Computed values

With r²SCAN+rVV10 on rescaled rev-vdW-DF2 geometries, we obtain for Ir-doped Cu(111) (one substitutional dopant, site 2.1 Å below the surface) (remark: the same calculation in rev-vdW-DF2 missed its lab check on pure metals) a reaction energy ΔE for host + Ir(s) → Ir-substituted host + Cu(s) of 0.40 eV and an E_segr from a like site at 4.1 Å depth to this site (negative if exothermic) of 0.23 eV.
With rev-vdW-DF2, we obtain for B in place of one Si atom in the top plane of the Si-terminated hexagonal MoSi2(10-11) surface (B relaxes off the site) (remark: this method missed its lab check on pure metals; metastable, as a structure with a displaced host atom lies lower) a ΔE_sub (B from BH3(g) − 3/2 H2(g), Si to Si(s)) of 0.13 eV and an E_segr from a like site at 4.5 Å depth to this site (negative if exothermic) of -0.22 eV.
With BEEF-vdW on rescaled rev-vdW-DF2 geometries, we obtain for the NiSi(010) slab with one Br atom substituted at the Ni site 3.3 Å below its Ni/Si-terminated surface (axes b < a < c) (remark: the same calculation in rev-vdW-DF2 missed its lab check on pure metals; metastable, as a structure with a displaced host atom lies lower) a formation energy of substitutional Br on the Ni site, with μ_Br from gas-phase HBr − ½ H2 and μ_Ni from ferromagnetic bulk Ni of 5.40 eV.
Calculations on Ge-doped Ru(10-11) (one substitutional dopant, site 4.4 Å below the surface) with r²SCAN+rVV10 on rescaled rev-vdW-DF2 geometries (remark: the same calculation in rev-vdW-DF2 missed its lab check on pure metals) yield a reaction energy ΔE for host + Ge(s) → Ge-substituted host + Ru(s) of 0.18 eV.
Calculations on Ir(111) with one top-layer Ir atom replaced by Zn with r²SCAN+rVV10 on rescaled rev-vdW-DF2 geometries (remark: the same calculation in rev-vdW-DF2 missed its lab check on pure metals) yield a reaction energy ΔE for host + Zn(s) → Zn-substituted host + Ir(s) of -0.82 eV and an E_segr from a like site at 4.4 Å depth to this site (negative if exothermic) of -0.88 eV.
Calculations on Rh(110) with one top-layer Rh atom replaced by Sb with r²SCAN+rVV10 on rescaled rev-vdW-DF2 geometries (remark: the same calculation in rev-vdW-DF2 missed its lab check on pure metals) yield a ΔE_sub (Sb from SbH3(g) − 3/2 H2(g), Rh to Rh(s)) of -4.07 eV and an E_segr from a like site at 5.2 Å depth to this site (negative if exothermic) of -2.19 eV.
With BEEF-vdW on rescaled rev-vdW-DF2 geometries, we obtain for B in place of one Si atom 4.4 Å below the Co/Si-terminated CoSi(100) surface (remark: the same calculation in rev-vdW-DF2 missed its lab check on pure metals; the clean slab may be magnetic) a ΔE_sub (B from BH3(g) − 3/2 H2(g), Si to Si(s)) of 0.65 eV.
Calculations on Ni substituting for one Al atom at a depth of 4.2 Å in Al/Ni-terminated NiAl(110) with RPBE on rescaled rev-vdW-DF2 geometries (remark: the same calculation in rev-vdW-DF2 missed its lab check on pure metals) yield a substitution energy relative to bulk Al and ferromagnetic bulk Ni of 1.05 eV.
Calculations on one Ag-for-Si substitution 4.4 Å deep in tetragonal WSi2(112) with Si termination with r²SCAN+rVV10 on rescaled rev-vdW-DF2 geometries (remark: the same calculation in rev-vdW-DF2 missed its lab check on pure metals) yield a reaction energy ΔE for host + Ag(s) → Ag-substituted host + Si(s) of 3.16 eV.
With rev-vdW-DF2, we obtain for Pt in place of one Si atom 0.5 Å below the Si/Ti-terminated C54-TiSi2(131) surface (axes a < b < c) (remark: this method missed its lab check on pure metals) a reaction energy ΔE for host + Pt(s) → Pt-substituted host + Si(s) of -0.44 eV and an E_segr from a like site at 4.6 Å depth to this site (negative if exothermic) of -1.19 eV.
With BEEF-vdW on rescaled rev-vdW-DF2 geometries, we obtain for P in place of one N atom 4.8 Å below the N-terminated ε-TaN(10-11) surface (remark: the same calculation in rev-vdW-DF2 missed its lab check on pure metals) a substitution energy (P taken from gaseous PH3 minus 3/2 H2, N returned to gaseous NH3 minus 3/2 H2) of 2.87 eV.
With rev-vdW-DF2, we obtain for Al/Sc-terminated Al3Sc(111) with one Sc atom 2.6 Å below the surface replaced by Ir (remark: this method missed its lab check on pure metals) a reaction energy ΔE for host + Ir(s) → Ir-substituted host + Sc(s) of 0.77 eV and an E_segr from a like site at 4.9 Å depth to this site (negative if exothermic) of -0.62 eV.
Calculations on Cl-doped W(100) (one substitutional dopant, site 4.6 Å below the surface) with r²SCAN+rVV10 on rescaled rev-vdW-DF2 geometries (remark: the same calculation in rev-vdW-DF2 missed its lab check on pure metals) yield a Cl-for-W substitutional energy with μ(Cl) = E(HCl, gas) − ½E(H2, gas) and μ(W) = E(solid W) per atom of 5.77 eV.
Calculations on Ta_Cu substitutional defect in amorphous Cu50Ta50 (mean over sites) with DFT (r2SCAN) (remark: not checked against measurements; a learned potential made the glass; only 2 sites gave a value) yield a substitutional defect formation energy (bulk Ta and bulk Cu reservoirs) of 0.67 eV.
With rev-vdW-DF2, we obtain for Sn in place of one Rh atom 0.8 Å below the Si-terminated MnP-type RhSi(011) surface (axes b < a < c, Sn relaxes off the site) (remark: this method missed its lab check on pure metals) a formation energy of substitutional Sn on the Rh site (relative to bulk solid α-Sn and Rh) of 1.25 eV.
With rev-vdW-DF2, we obtain for substitutional Sb at the Ta site 1.2 Å below the Si-terminated TaSi2(10-12) surface (Sb relaxes off the site) (remark: this method missed its lab check on pure metals) a ΔE_sub (Sb from SbH3(g) − 3/2 H2(g), Ta to Ta(s)) of 0.18 eV.